First-principles data

r²SCAN predicts that β-FeSi₂ (temperature: 600, carriers: holes, doping: 19) has a hole drift mobility along the second-best axis at T = 600 K from AMSET of 39 cm2/V·s, a relative contribution of polar optical phonons to hole scattering in the pure crystal at 600 K of 98 %, an inverse hole lifetime due to polar phonons in the impurity-free crystal at 600 K of 41.3 per ps, a μ_p from AMSET at 600 K and 10¹⁹ holes/cm³ of 33 cm2/V·s, a hole conductivity σ_p from AMSET (10¹⁹ holes/cm³, 600 K) of 53 S/cm and a (S²σ)_max for hole doping along the highest-PF axis (AMSET, T = 600 K) of 28.0 μW/(cm K²).
r2SCAN+U gives Ag₂Ba₄O₇ (P2₁/c, monoclinic) (temperature: 600, carriers: holes, doping: 19) a hole drift mobility along the second-best axis at T = 600 K from AMSET of 0.0 cm2/V·s, a relative contribution of polar optical phonons to hole scattering in the pure crystal at 600 K of 99 %, an inverse hole lifetime due to polar phonons in the impurity-free crystal at 600 K of 614.1 per ps, a μ_p from AMSET at 600 K and 10¹⁹ holes/cm³ of 0.0 cm2/V·s, a hole conductivity σ_p from AMSET (10¹⁹ holes/cm³, 600 K) of 1 S/cm and a (S²σ)_max for hole doping along the highest-PF axis (AMSET, T = 600 K) of 4.3 μW/(cm K²).
r²SCAN gives ordered CuAlTe₀.₅S₁.₅ (C2, monoclinic) (temperature: 600, carriers: holes, doping: 19) a hole drift mobility along the second-best axis at T = 600 K from AMSET of 9 cm2/V·s, a relative contribution of polar optical phonons to hole scattering in the pure crystal at 600 K of 96 %, an inverse hole lifetime due to polar phonons in the impurity-free crystal at 600 K of 110.7 per ps, a μ_p from AMSET at 600 K and 10¹⁹ holes/cm³ of 6 cm2/V·s, a hole conductivity σ_p from AMSET (10¹⁹ holes/cm³, 600 K) of 10 S/cm and a (S²σ)_max for hole doping along the highest-PF axis (AMSET, T = 600 K) of 12.2 μW/(cm K²).
r²SCAN gives orthorhombic N₂SnZn (Pna2₁, orthorhombic) (temperature: 600, carriers: holes, doping: 19) a hole drift mobility along the second-best axis at T = 600 K from AMSET of 8 cm2/V·s, a relative contribution of polar optical phonons to hole scattering in the pure crystal at 600 K of 90 %, an inverse hole lifetime due to polar phonons in the impurity-free crystal at 600 K of 111.6 per ps, a μ_p from AMSET at 600 K and 10¹⁹ holes/cm³ of 7 cm2/V·s, a hole conductivity σ_p from AMSET (10¹⁹ holes/cm³, 600 K) of 12 S/cm and a (S²σ)_max for hole doping along the highest-PF axis (AMSET, T = 600 K) of 18.0 μW/(cm K²).